Calculated properties

[vdW-DF3-opt1] RbCdP in P6_3/mmc, No. 194, fixed KCdP cell: computed E_gap = 0.41 eV
[DD-RSH-CAM] MgSc2HfO6 in R3, No. 146: computed E_gap = 8.06 eV